DFT results

When Al5NbTi2 in Pmmm is calculated with MS-B86bl, the formation energy is -0.40 eV per atom.
We ran HSE06 on Pt2TaZn in Pmm2 (remark: doubtful: it includes the strain energy of another functional's geometry) and found that its formation energy is -0.66 eV per atom.